First-principles data

| Formula | Symmetry | Method | Result |
|---|---|---|---|
| tetragonal Pd<sub>9</sub>Nb<sub>2</sub>Hf | I4/mmm, tetragonal | r²SCAN | mean Bader basin volume (Hf) 12.5 Å³; mean Bader basin volume (Nb) 12.9 Å³; mean Bader basin volume (Pd) 16.4 Å³ |
| orthorhombic Tc<sub>2</sub>O<sub>7</sub> | Pbca, orthorhombic | r²SCAN+rVV10 | mean Bader basin volume (Tc) 10.2 Å³; mean Bader basin volume (O) 15.8 Å³ |